DFT results

compound & space group & method & remark & result & expt. \\
\hline
KMnSbI6 & P312 & HSE06 & - & maximum absolute local magnetic moment on Mn (atomic-sphere integration) 4.62 μB & - \\
Ni$_2$UO$_2$(PO$_4$)$_2$ & C2/m & HSE06 & - & maximum absolute local magnetic moment on Ni (atomic-sphere integration) 1.74 μB & - \\
Ag$_2$TcO$_2$F$_4$ & C2/m & HSE06 & - & maximum absolute local magnetic moment on Tc (atomic-sphere integration) 0.59 μB & - \\
BaV$_{13}$O$_{18}$ & P1 & HSE06 & - & maximum absolute local magnetic moment on V (atomic-sphere integration) 1.98 μB & - \\
KNaFeCl$_4$ & P2$_1$ & HSE06 & - & maximum absolute local magnetic moment on Fe (atomic-sphere integration) 3.49 μB & - \\
Ho$_5$V$_2$O$_{12}$ & P$\bar{1}$ & HSE06 & 4f moments left out & maximum absolute local magnetic moment on V (atomic-sphere integration) 0.40 μB & - \\
ZnNi$_9$O$_{10}$ & P$\bar{1}$ & HSE06 & - & maximum absolute local magnetic moment on Ni (atomic-sphere integration) 1.69 μB & - \\
perovskite iron(II) titanate & Pnma & HSE06 & - & maximum absolute local magnetic moment on Fe (atomic-sphere integration) 3.43 μB & FeTiO3 (R-3): ordered moment = 4 μB (for Fe, approximate, neutron diffraction) \\